Calculated properties

r2SCAN gives the (101) surface of CuAl2Se4 in I-42m (4.8 Å film) a ⟨dNN⟩ of 2.412 Å, a vertical distance between the film's topmost and bottommost nuclei of 3.530 Å and a shortest interatomic contact of 2.391 Å.